First-principles data

Calculations on the reaction GeH4(g) → GeH3* + H* (dissociative adsorption) at the two atoms of one dimer (bare Si and bare Si) on adsorbate-free Si0.5Ge0.5(001)-(2×1) with its in-plane lattice constrained to that of Si (−2.0%) (lateral cell area of 2.36 nm²) with HSE06-D3(BJ)//r²SCAN+rVV10 (remark: not checked against measurements; one random arrangement of the alloy) yield an adsorption energy before reaction (negative if bound) of -0.68 eV and a product energy referenced to the separated reactants of -2.37 eV.
With r²SCAN+rVV10, we obtain for the etch step PF3(g) → F (on 1 Ga) + PF2 (on 1 Ga and 1 N) (PF3 breaking its P-F bond) on bare GaN(10-10) (0.99 nm² cell) (remark: not checked against measurements; the path starts from an adduct) a reactant adsorption energy (negative if bound) of -0.79 eV.